DFT results

Compound	Symmetry	Theory	Remark	Formation energy [eV/atom]
Zr4N5	C2/m, no. 12	DFT-HSE06	doubtful: it includes the strain energy of another functional's geometry	-1.73
HfRhAs	P-62m	MS1	doubtful: it includes the strain energy of another functional's geometry	-1.00